HSE06 + SOC run on La2Cu2O2SeS in P4mm, holes finished: highest power factor normalised by the relaxation time at 300 K with a Seebeck coefficient of magnitude no less than 100 microvolts per K = 8.8 ×10¹⁰ W/(m K² s)
r²SCAN + SOC run on chalcopyrite CdSiSb2, holes (remark: The undoped crystal's own electrons and holes change the coefficient by 10 μV/K or more up to 10¹⁹ per cm³ at 900 K, and the second set's often at heavier doping and lower temperature too. Those values hang on the gap, and on giving electrons and holes the same relaxation time. r2SCAN usually makes a gap too narrow. HSE06 gives these bands a gap of 0.84 eV) finished: highest power factor normalised by the relaxation time at 300 K with a Seebeck coefficient of magnitude no less than 100 microvolts per K = 3.9 ×10¹⁰ W/(m K² s), highest power factor normalised by the relaxation time at 600 K with a Seebeck coefficient of magnitude no less than 100 microvolts per K = 16 ×10¹⁰ W/(m K² s)
r2SCAN meta-GGA run on FeAsS in P21/c, at 600 K finished: median mean free path Λ of thermal energy carriers = 38 nm, v_median of heat-carrying phonons = 4.0 km/s, κ-weighted median phonon relaxation time = 9.2 ps
r²SCAN+rVV10 run on Ca4Se3S in P4/mmm, #123 finished: phonon cutoff frequency = 313 cm^-1, maximum ωLO(Γ) = 313 cm^-1, average phonon frequency = 166 cm^-1, Debye temperature from the mean phonon frequency = 318 K, width of the largest phonon bandgap = 0 cm^-1, zero-point energy = 30.9 meV atom⁻¹
r²SCAN + SOC run on Ba2MgBi2 in Ibam, #72, holes (remark: The undoped crystal's own electrons and holes change the coefficient by 10 μV/K or more up to 10¹⁸ per cm³ at 600 K and up to 10¹⁹ at 900 K, and the second set's often at heavier doping and lower temperature too. Those values hang on the gap, and on giving electrons and holes the same relaxation time. r2SCAN usually makes a gap too narrow. HSE06 gives these bands a gap of 0.51 eV) finished: 300 K Seebeck coefficient when doped to 1e+18 carriers per cubic centimeter = 433 μV K⁻¹, 300 K Seebeck coefficient when doped to 1e+19 carriers per cubic centimeter = 246 μV K⁻¹, 300 K Seebeck coefficient when doped to 1e+20 carriers per cubic centimeter = 111 μV K⁻¹, 300 K Seebeck coefficient when doped to 1e+21 carriers per cubic centimeter = 34 μV K⁻¹
r²SCAN+U and HSE06 run on Co2SiO4 in Imma, #74 finished: wavenumber ν̃ of the most intense IR line = 877 cm^-1, integrated IR intensity (strongest peak) = 996 km/mol, total infrared intensity = 4902 km/mol, highest polar LO phonon frequency = 999 cm^-1
r2SCAN meta-GGA run on Sr2BN2I in P21/m, #11, at T = 600 K finished: wavenumber below which vibrational modes carry 50% of the heat current = 40 cm^-1, wavenumber below which vibrational modes carry 90% of the heat current = 133 cm^-1
r²SCAN + SOC run on BaScSe2F in P4/mmm, #123 finished: σa/τ (undoped, 600 K) = 2.1e-05 ×10¹⁸ per Ω m s, σa/τ (undoped, 900 K) = 0.0026 ×10¹⁸ per Ω m s, intrinsic c-axis conductivity normalised by the relaxation time τ at 600 K = 2.6e-06 ×10¹⁸ per Ω m s, intrinsic c-axis conductivity normalised by the relaxation time τ at 900 K = 0.00032 ×10¹⁸ per Ω m s